Computed values

Ba2AlGe2 (Ibam) by DFT (r2SCAN) => interband ε$_2$ averaged over 800–2500 nm 7.0
Ti$_2$NiAl (I4/mmm, #139) by DFT (r2SCAN) => interband ε$_2$ averaged over 800–2500 nm 39
Ti$_4$Ag$_3$ (I4/mmm, #139) by DFT (r2SCAN) => interband ε$_2$ averaged over 800–2500 nm 33
HfIr$_2$Cu (P4/mmm, #123) by DFT (r2SCAN) => interband ε$_2$ averaged over 800–2500 nm 26
CaCu$_6$Sb$_4$ (P$\bar{6}$, #174) by DFT (r2SCAN) => interband ε$_2$ averaged over 800–2500 nm 54
Mg5Rh3 (I4/mmm) by DFT (r2SCAN) => interband ε$_2$ averaged over 800–2500 nm 39
Ca$_3$Al$_4$Si$_6$ (P$\bar{3}$m1, #164) by DFT (r2SCAN) => interband ε$_2$ averaged over 800–2500 nm 6.3
MgHfB$_4$ (Immm, #71) by DFT (r2SCAN) => interband ε$_2$ averaged over 800–2500 nm 11
CuAgAu$_2$ (P4/mmm, #123) by DFT (r2SCAN) => interband ε$_2$ averaged over 800–2500 nm 15
CoIr$_2$ (Immm, #71) by DFT (r2SCAN) => interband ε$_2$ averaged over 800–2500 nm 68
Ho$_2$RuB$_6$ (Pbam, #55) by DFT (r2SCAN) => interband ε$_2$ averaged over 800–2500 nm 12
Sc$_3$RhC$_4$ (Immm, #71) by DFT (r2SCAN) => interband ε$_2$ averaged over 800–2500 nm 11
Ca$_2$YPt$_9$ (R$\bar{3}$m, #166) by DFT (r2SCAN) => interband ε$_2$ averaged over 800–2500 nm 49
CuAu6Zn2 (C2/m) by DFT (r2SCAN) => interband ε$_2$ averaged over 800–2500 nm 34
Zr$_3$NbN$_3$ (Cmcm, #63) by DFT (r2SCAN) => interband ε$_2$ averaged over 800–2500 nm 30
LaCoAl (C2/m, #12) by DFT (r2SCAN) => interband ε$_2$ averaged over 800–2500 nm 33
Sr3LaPt8 (R3m) by DFT (r2SCAN) => interband ε$_2$ averaged over 800–2500 nm 27
Cu$_2$PS$_3$ (Imm2, #44) by DFT (r2SCAN) => interband ε$_2$ averaged over 800–2500 nm 4.5
Ti2MnGa2 (P4/mbm) by DFT (r2SCAN) => interband ε$_2$ averaged over 800–2500 nm 29
TaRh$_2$ (Pnma, #62) by DFT (r2SCAN) => interband ε$_2$ averaged over 800–2500 nm 44
Hf$_4$NbZn$_3$ (P4/mmm, #123) by DFT (r2SCAN) => interband ε$_2$ averaged over 800–2500 nm 31
NbPt$_{12}$In$_3$ (P4/mmm, #123) by DFT (r2SCAN) => interband ε$_2$ averaged over 800–2500 nm 39
Mg$_2$Pd$_6$B (P4/mmm, #123) by DFT (r2SCAN) => interband ε$_2$ averaged over 800–2500 nm 39
HfZrSnC (P-3m1) by DFT (r2SCAN) => interband ε$_2$ averaged over 800–2500 nm 22
MgZr$_5$In$_4$ (P4/mmm, #123) by DFT (r2SCAN) => interband ε$_2$ averaged over 800–2500 nm 26
FeRh$_4$Ir$_4$ (I4/mmm, #139) by DFT (r2SCAN) => interband ε$_2$ averaged over 800–2500 nm 113
MgAg$_6$Au (P4/mmm, #123) by DFT (r2SCAN) => interband ε$_2$ averaged over 800–2500 nm 26
La2GaGe2 (C2/m) by DFT (r2SCAN) => interband ε$_2$ averaged over 800–2500 nm 26
TiRh$_2$Cd (P4/mmm, #123) by DFT (r2SCAN) => interband ε$_2$ averaged over 800–2500 nm 39
Ni2Rh4IrPt (P4/mmm) by DFT (r2SCAN) => interband ε$_2$ averaged over 800–2500 nm 91
Y$_6$Zn$_5$Si (Cmmm, #65) by DFT (r2SCAN) => interband ε$_2$ averaged over 800–2500 nm 20
YNiSb (P63/mmc) by DFT (r2SCAN) => interband ε$_2$ averaged over 800–2500 nm 22